Calculated properties

Janus PtSSe (P3m1), sheet, 4 layers
functional: optB88-vdW
remark: doubtful
E_vac − EF: 5.79 eV

CsCl-type CsI (Pm-3m), neutral I vacancy, 32-atom cell
functional: DFT (PBE)
average outward displacement of the defect's nearest neighbors: 0.012 Å
largest host-atom relaxation distance: 0.033 Å

ordered BiSbTe0.5Se2.5 (Pm, No. 6)
functional: PET-OMAD-S+D3(BJ) (machine-learned potential)
bulk elastic modulus: 47 GPa

MgZn3O4 (Amm2), (010) surface, 7.9 Å film
functional: DFT (PBE)
E_vac − E_CBM: 5.80 eV